## La₆Ir₃Au₂ (C2/m, #12)
DFT (r2SCAN) results
44 component of the elastic stiffness tensor in Voigt notation: 23.6 GPa
55 component of the elastic stiffness tensor in Voigt notation: 24.7 GPa
66 component of the elastic stiffness tensor in Voigt notation: 24.2 GPa
15 component of the elastic stiffness tensor in Voigt notation: -6.9 GPa
25 component of the elastic stiffness tensor in Voigt notation: 7.7 GPa
35 component of the elastic stiffness tensor in Voigt notation: -0.6 GPa

## GaAlS₂ (C2/c, #15)
r²SCAN + spin-orbit coupling results
r²SCAN energy gap with spin-orbit interaction: 1.92 eV

## AgIrF7 (Pnma)
DFT (r2SCAN) results
energy above hull (E_hull): 7 meV per atom
E_coh per atom: 3.36 eV atom⁻¹
crystal density: 4.96 g/cm³
formation energy per atom including spin-orbit coupling: -1.584 eV atom⁻¹

## Ba₂RhPtBi₄ (Amm2, #38)
r²SCAN+rVV10 results
ratio of absorption cross-section to particle volume for a small sphere suspended in water at wavelengths of 400 to 700 nm: 20 μm²/μm³
ratio of absorption cross-section to particle volume for a small sphere suspended in water at wavelengths of 700 to 1350 nm: 7.5 μm²/μm³

## Sc2Se3 (P-31c)
DFT (r2SCAN) results
hole eff. mass (ab plane): 0.38 m_0
effective hole mass along the crystallographic c axis: 1.3 m_0

## Zr4Ru2In5 (P2/m)
DFT (r2SCAN) results
average Bader volume of Zr: 15.7 Å^3
average Bader volume of Ru: 21.5 Å^3
average Bader volume of In: 25.5 Å^3

## AgTi₃S₆ (R3̄, #148)
DFT (r2SCAN) results
average Bader charge of Ag: 0.58 e
average Bader charge of Ti: 1.81 e
average Bader charge of S: -1.00 e

## CaPtSn (Pnma, #62)
DFT (r2SCAN) results
ratio of absorption cross-section to particle volume for a small sphere suspended in water at wavelengths of 400 to 700 nm: 22 μm²/μm³
ratio of absorption cross-section to particle volume for a small sphere suspended in water at wavelengths of 700 to 1350 nm: 6.8 μm²/μm³

## RbMnSbCl₆ (P312, #149)
r²SCAN+U+rVV10 shifted to the HSE06 gap results
ordinary index no at 589 nm (E ⊥ c): 1.93
refractive index for 589 nm light polarised parallel to the c-axis: 1.88

## LaFe4Ge6 (I-42m)
DFT (r2SCAN) results
plasma energy: 0.50 eV
r.m.s. Fermi speed: 1.29 ×10⁵ m/s
ρ0 × λ: 268 ×10⁻¹⁶ Ω m²
min. plasma freq.: 0.44 eV
maximum plasma frequency: 0.53 eV
product of bulk resistivity and mean free path (ρ0λ) along the optimal axis: 246 ×10⁻¹⁶ Ω m²

## Rb₂Pu₂SnSe₆ (C2/m, #12)
r²SCAN+rVV10 results
net magnetic moment μ: 0.91 Bohr magnetons per atom

## LaIrSiH (P4/nmm, #129)
DFT (r2SCAN) results
electric field gradient Vzz at H: -0.05 ×10²¹ V/m²
hydrogen electric field gradient (EFG) asymmetry parameter: 0.00
H quadrupolar coupling magnitude: 0.0035 MHz
highest H NQR frequency: 0.0026 MHz

## Y₂Ni₃AgGe₄ (P4̄m2, #115)
DFT (r2SCAN) results
plasma energy: 4.93 eV
r.m.s. Fermi speed: 6.19 ×10⁵ m/s
ρ0 × λ: 12.8 ×10⁻¹⁶ Ω m²
min. plasma freq.: 4.12 eV
maximum plasma frequency: 5.29 eV
product of bulk resistivity and mean free path (ρ0λ) along the optimal axis: 10.9 ×10⁻¹⁶ Ω m²

## Sr₁₄Sn₃P₁₂ (R3, #146)
r²SCAN+rVV10 results
theoretical band gap: 1.37 eV

## K₂PbBe₂F₈ (R3̄m, #166)
r²SCAN shifted to the HSE06 gap results
ordinary index no at 589 nm (E ⊥ c): 1.54
refractive index for 589 nm light polarised parallel to the c-axis: 1.55

## AcHAt₂ (R3m, #160)
r²SCAN+rVV10 results
average Bader volume of Ac: 25.2 Å^3
average Bader volume of H: 10.5 Å^3
average Bader volume of At: 50.5 Å^3